Calculated properties

* reaction Rh(CH2CHCHCH2)(Cp)* + O* → Rh(Cp)* + CH2CHCHCH2O* on Rh(111): RPBE//rev-vdW-DF2 (remark: this method puts whole depositions too far uphill) reaction energy (each species adsorbed separately) -0.29 eV
* gaseous SbCl2I, name: dichloroiodoantimony: ωB97M-V//ωB97X-D3(BJ) (remark: not checked against measurements) vertical ionization energy 9.75 eV, adiabatic ionization energy 9.57 eV, adiabatic electron affinity 2.06 eV
* 3C-SiC in F-43m, Y on Si's site, charge -1, no free-carrier scattering, 1e20 defects/cm³: PBEsol (partly with r2SCAN force constants) + T-matrix and Boltzmann transport (remark: the same calculation in r2SCAN missed its lab check on dopants that give free carriers; the defect's scattering is probably a little low; from a small supercell, whose images affect the defect strongly) mean phonon-defect scattering rate from the force-constant change alone (2 THz) 0.47 ns⁻¹, mean phonon-defect scattering rate from the force-constant change alone (3 THz) 3.0 ns⁻¹, mean phonon-defect scattering rate from the force-constant change alone (4 THz) 16 ns⁻¹, mean phonon-defect scattering rate from the force-constant change alone (6 THz) 270 ns⁻¹, mean phonon-defect scattering rate from the force-constant change alone (8 THz) 130 ns⁻¹, mean phonon-defect scattering rate from the force-constant change alone (12 THz) 35 ns⁻¹
* a-TiO₂ slab with 4.1 surface OH per nm², reaction O-H* + HfCpCl3 → O-Hf(C5H5)Cl2* + HCl (HfCpCl3 = trichloro(cyclopentadienyl)hafnium), simulation cell cross-section 1.46 nm²: r2SCAN+rVV10 (remark: this method missed its lab check on barriers; one patch of a glass that a learned potential made) activation barrier (from the adsorbed state) 0.65 eV, transition-state energy (relative to the separated reactants) -1.17 eV
* bare Mo(110), Si atom (in SiH; bonded to H, and to 4 Mo of the surface) of reacted SiHCl3 (split into SiH (on Mo) and 3 × Cl (on Mo)), coverage 0.89 per nm²: r2SCAN ΔSCF on r2SCAN+rVV10 geometries (remark: its lab check passed, but had no case like this; other products may be lower) core-level Si 2p3/2 binding energy (from the Fermi level, calibrated to one measured line) 98.67 eV
* Al₇GaN₈ in Cm, boron atom occupying a nitrogen lattice site (BN), ordered alloy, Wyckoff position 4b coordinated by 3 Al and 1 Ga atoms at 1.90 Å on average: DD-RSH-CAM transition level above valence band (-1/-2) 4.18 eV, transition level below conduction band (-1/-2) 1.81 eV
* interstitial oxygen in amorphous In₂O₃, site geometry at q = 0: peroxide, O(1)–In 2.16, 2.22 Å, O(2)–In 2.11, 2.33, 2.53 Å: DD-PBE0 (remark: a learned potential made the glass; not checked against measurements, and a related check on crystals missed; a single hole may be bound too weakly; one site in one model) effective correlation energy U -0.72 eV
* the aqueous cleavage of the Zr-N bond of Zr(OH)3-NH2 (a cluster model of the oxidised surface of a nitride of Zr) by OH⁻, 3 further explicit waters, etchant at 1 mol/L, hydrolysis: ωB97M-V/C-PCM//B3LYP-D4 (remark: this method missed its lab check; the change with temperature is unreliable; the metal has fewer neighbors than in many solids, so may react far more easily than its film; the metal may hold too few waters; ωB97M-V's barriers on metals are below measured ones) log10 of the Eyring rate per bond in s⁻¹ (80 °C, 1 mol/L of etchant) 6.3